{"formula": "K2Pd", "sg": "P6/mmm, #191", "xc": "hybrid DFT (HSE06)", "formation energy [eV/atom]": 0.17}
{"formula": "Hf2FeIr2NiAl2", "sg": "P-4m2, #115", "xc": "DFT (LDA)", "remark": "doubtful: it includes the strain energy of another functional's geometry", "formation energy [eV/atom]": -0.78}
{"formula": "CS2", "sg": "Cmce, #64", "case": "at 4 GPa", "xc": "r2SCAN+D3(BJ)", "shear modulus (Hill average) [GPa]": 8.82, "Young's modulus (Hill average) [GPa]": 23.94, "Poisson's ratio (Hill average)": 0.357}
{"formula": "In2Ga4Te5Se", "sg": "Cm", "xc": "PET-MAD-S 1.6+D3(BJ) (machine-learned potential)", "volume [Å³/atom]": 31.1}